{"compound": "Dy2CdTe4", "space_group": "Fd-3m, cubic", "method": "r2SCAN meta-GGA", "K_0 [GPa]": 45}